First-principles data

MeOH adsorbed on Si(110), with one H on each top Si atom, molecular adsorption, coverage 0.80 nm⁻²
functional: r²SCAN+rVV10
minimum nonbonded O(ads)···Si(surf) distance: 3.26 Å
largest Δr(C–H) upon adsorption: 0.007 Å
largest Δr(O–H) upon adsorption: 0.002 Å
largest Δr(C–O) upon adsorption: 0.001 Å